Computed values

Calculations on the recoil ejection of Mo from the surface of initially bare Mo(110), then modified (added H: 10.7 per nm²) (kick along the outward normal to the Mo atom, which has 10 Mo-Mo and 3 Mo-H bonds to the surface and lies 1.06 Å below the highest atom, 0.84 nm² cell at 0 K) with DFT (r2SCAN) yield an average Mo–Mo bond distance to the substrate before the kick of 2.88 Å, a mean length of its Mo–H bonds with the surface prior to the kick of 1.96 Å, a q_Bader of the kicked Mo (before the kick) of 0.35 e, a mean Bader charge on the bonded H neighbors before the kick of -0.42 e and a mean Bader charge on the bonded Mo neighbors before the kick of 0.16 e.